Simulation summary

Within HSE, Cs2Au2Te5Se (C2) is found to have a calculated band-gap energy of 1.3 eV. Hf2MoPd (#123) was studied in r2SCAN+SOC, where its mean atomic volume equals 18 Å3/atom. CaLaN4 (#5) (at the lattice parameters of SrLaN4) was studied in HSE, where its calculated band-gap energy equals 0.0 eV. ordered Mg0.75Zn0.25O (#187) was studied in DFT-LDA, where its calculated band-gap energy equals 2.5 eV. Within r2SCAN+SOC, Au4Al3 (I4/mmm) is found to have a mean atomic volume of 16 Å3/atom. Within r2SCAN+rVV10, orthorhombic GeS (Pnma) (+4.5% shear strain between [010] and [100]) is found to have a min. optical phonon freq. at Γ (imag. as negative) of 43.06 cm⁻¹. Within TM, LiNaAl2S4 (I-4) is found to have a mean atomic volume of 21 Å3/atom. Within GGA-PBEsol, TaBiO5 (#15) is found to have a mean atomic volume of 17 Å3/atom. Mg2Cd2ZnTe5 (#160) (+1.12% [0001]/[1-100] shear strain) was studied in HSE12, where its calculated minimum direct band gap equals 2.316 eV. AuNO2F6 (#10) was studied in rVV10, where its min. optical phonon freq. at Γ (imag. as negative) equals 18.78 cm⁻¹. Within HISS+SOC, MgTl2ZnF6 (Fm-3m) is found to have a Poisson's ratio (Voigt–Reuss–Hill average) of 0.303, a longitudinal sound velocity v_l (polycrystalline) of 4.194 km s⁻¹, a v_t (polycrystal) of 2.228 km s⁻¹ and a Debye characteristic temperature from elastic data of 308.4 K. Sc2Co3Ga (R-3m) (+1% uniaxial strain along [1-100]) was studied in r2SCAN+rVV10, where its mean atomic volume equals 14 Å3/atom.